First-principles data

Q: What does PBE0@PBE give for tetragonal AgGaS2(110) surface (12.0 Å film)?
A: The calculated smallest direct gap is 3.511 eV.
Experimentally, bulk AgGaS2 (I-42d) has a band gap of 2.56 eV.

Q: What does SCAN give for a neutral vacancy on the Si sublattice in CoNi3Si8 (Pm-3m, cubic) (24-atom cell, from the pure elements) (remark: doubtful: it includes the strain energy of another functional's geometry)?
A: The formation energy is 1.70 eV.